| formula | symmetry | system | theory | remark | result |
|---|---|---|---|---|---|
| bare amorphous Al2O3 | - | reaction MoOCl4 → MoOCl3* + Cl*, 1.11 nm² cell | rev-vdW-DF2//r²SCAN+rVV10 | r2SCAN+rVV10 missed its lab check on barriers; one patch of a glass that a learned potential made; the adsorbed molecule has a nearly broken bond | activation barrier from the adsorbed state 0.81 eV |
| α-cristobalite SiO2(101) with 4.9 single silanols per nm² | - | reaction O-Ru(EtCp)* + N2H4 → O-Ru(NHNH2)* + EtCpH (co-reactant's ligand exchange; following O-H* + Ru(EtCp)(dmpd) → O-Ru(EtCp)* + Hdmpd; the grafted Ru is bonded to one O and one OH of the surface; dmpd = 2,4-dimethylpentadienyl), 1.63 nm² cell | transition-state theory on ωB97M-V//r²SCAN+rVV10 | r2SCAN+rVV10 missed its lab check on barriers; a spin crossing wasn't calculated; the products lie above the transition state; the reference surface relaxed to a lower form | base-10 logarithm of the rate constant (s⁻¹) at 100 °C, with the adsorbed state as the initial state -13.9; base-10 logarithm of the rate constant (s⁻¹) at 200 °C, with the adsorbed state as the initial state -8.4; base-10 logarithm of the rate constant (s⁻¹) at 300 °C, with the adsorbed state as the initial state -4.8; base-10 logarithm of the rate constant (s⁻¹) at 400 °C, with the adsorbed state as the initial state -2.3 |
| the gas-phase dissociation RhH2Cl → RhHCl + H | - | - | B2GP-PLYP-D3(BJ)//ωB97X-D3(BJ) | not checked against measurements; a species has a lower, rearranged form | D_0 2.72 eV |
| β-Si3N4(0001) surface with 6.0 NH2 groups and 6.0 NH groups per nm² | - | etch step (*N)2(*NH)Si(SH) + HF(g) → (*N)2SiF(SH) + *NH2 (HF breaking the Si-N back bond (to *NH)), 1.50 nm² supercell | r²SCAN+rVV10 | not checked against measurements; other bonds change too | energy of reaction from isolated reactants to product at the most favorable site sampled 1.20 eV |
| zinc blende AlP | F-43m | boron in an interstitial position (B_i) | r2SCAN meta-GGA | the spin is unsure; a lower state may be missing | unpaired electron count at charge +3 0.0; unpaired electron count at charge +2 1; unpaired electron count at charge +1 0.0; unpaired electron count at charge 0 1; B local moment for q = +2 (PAW sphere) 0.30 Bohr magnetons; B local moment for q = 0 (PAW sphere) 0.27 Bohr magnetons |
| three-coordinated Si bonded to one Ge, one O and one Si near the interface of HfO2/SiO2 on Si0.5Ge0.5(001) biaxially strained to Si | - | 0.4 Å into the Si0.5Ge0.5 from interface 4, the lower (001) face of Si0.5Ge0.5 against SiO2, total charge +1, reaction: Si-H + H on an anion → bare Si + H2 | HISS | one path at one site in one model; the reactants have a lower arrangement; the same calculation in HSE06 missed its lab check | E_a,fwd 1.06 eV; ΔE = E_final − E_initial 0.28 eV |
| non-crystalline InGaZnO4 | - | O atom (bonded to 2 In and 2 Zn; 3.42 Å from the defect) at interstitial H (charge -1; as H on metal; nearest metals Ga at 1.6 Å, Ga at 2.1 Å, Zn at 3.3 Å, In at 3.3 Å and Ga at 3.3 Å) | HSE06 on r²SCAN geometries | such values missed their lab check; a learned potential made the glass; usually not the lowest form at this charge | ¹⁷O NMR quadrupolar coupling parameter C_Q -3.65 MHz |
| bare TiN(100) slab | - | reaction Ru(dmbd)(CO)3 → Ru(dmbd)(CO)2* + CO* (Ru(dmbd)(CO)3 = tricarbonyl(2,3-dimethylbutadiene)ruthenium) at a full inhibitor layer of pyridine (bound by pyridine → C5H4N* + ½ H2; 4.5 per nm²), less one molecule per cell,, 1.78 nm² surface unit cell | rev-vdW-DF2//r²SCAN+rVV10 | not checked against measurements | transition-state level, with the zero of energy at the separated reactants 1.20 eV; inhibitor-induced shift in transition-state energy (inhibited minus uninhibited surface, each at its best site) 1.76 eV; energy of the adsorbed products relative to the separated reactants 0.32 eV |
| amorphous indium zinc oxide with an atomic In:Zn ratio of 2:1 | - | In atom (bonded to 5 O; 3.39 Å from the defect) at interstitial H (charge +1; as a hydroxyl; nearest metals Zn at 2.3 Å, In at 2.6 Å, In at 2.6 Å, Zn at 2.6 Å and In at 2.9 Å) | r2SCAN meta-GGA | such values missed their lab check, which had only other elements; a learned potential made the glass | C_Q (e²qQ/h) of ¹¹⁵In -87 MHz; η_Q 0.54 |
| the gas-phase reaction SiMe3Cl + H2O → SiMe2Cl(OH) + CH4 | - | - | r²SCAN-D4//PBE0-D3(BJ) | - | ΔH_rxn at 298 K -107.7 kJ mol⁻¹ |
| self-adatom on Ir(111) precovered with 16.5 Si atoms nm⁻² | - | 1.03 nm² surface supercell | rev-vdW-DF2 | the surface itself rearranges; the layer has a lower arrangement that the search missed; the layer is metastable | net atoms-in-molecules (AIM) charge of the adsorbate -1.61 e; work-function difference between the surface with and without the adsorbate 0.14 eV; largest harmonic frequency of the adsorbed species 144 cm⁻¹ |
| Hf2Si | I4/mcm | jump of one matrix hafnium atom into an adjacent vacant hafnium site, jump vector (0.19, -0.19, -0.5) in fractional coordinates, jump length 3.11 Å | DFT (PBEsol) | not checked against measurements | forward hop barrier 1.83 eV |
| reaction cyclo[CH(SiH3)CHCHCHCH]* → cyclo[CH(SiH2)CHCHCHCH]* + H* on Si-terminated C49-TiSi2(021) (axes a < c < b) | - | - | rev-vdW-DF2 | - | TS Si···H distance (bond cleavage) 2.22 Å; magnitude of the imaginary frequency at the transition state in the rigid-slab approximation 210 cm⁻¹; net Bader charge on the adsorbate in the activated complex -1.75 e; ZPVE correction to the forward barrier height -0.02 eV |
| three-coordinated Si dangling-bond site (all three neighbours O) near the interface of SiO2 on a Si(001) substrate, interface model 2 | - | 2.6 Å into the amorphous SiO2 from interface 1, total charge 0, reaction: Si-H + HF → Si-F + H2 | r²SCAN + harmonic transition-state theory | one path at one site in one model; only H's modes are counted; no tunnelling; not checked against measurements | factor by which the forward reaction is faster with hydrogen than with deuterium at 125 °C 3.5; factor by which the forward reaction is faster with hydrogen than with deuterium at 400 °C 2.4; k_H/k_D for the reverse reaction at 125 °C 1.5; k_H/k_D for the reverse reaction at 400 °C 1.7 |
| Ru–F bond scission in RuF* to give Ru* and F* on C-modified Ru(0001) (3.9 C adatoms per nm²) | - | 1.02 nm² surface supercell | harmonic transition-state theory on RPBE//rev-vdW-DF2 | the search may have missed a lower arrangement of the layer | log10 of the forward rate constant in s⁻¹ at 200 °C -1.5; log10 of the forward rate constant in s⁻¹ at 300 °C 1.0; log10 of the forward rate constant in s⁻¹ at 400 °C 2.7; 300 °C reverse rate constant per site at unit coverages, log10(k/s⁻¹) 11.2 |
| tetragonal (P42/nmc) Hf0.5Zr0.5O2 with La on 6.25% of the cation sites and compensating vacancies on 1.56% of the O sites | - | clamped to the polar phase's (111) plane at +3% biaxial strain, in its own lowest orientation, one quasi-random Hf15Zr15La2O63 cell | r²SCAN+rVV10 | the tetragonal cell is distorted, and is tetragonal only on average | mass density 7.913 g/cm^3; effective phonon frequency of the polar modes 240 cm⁻¹ |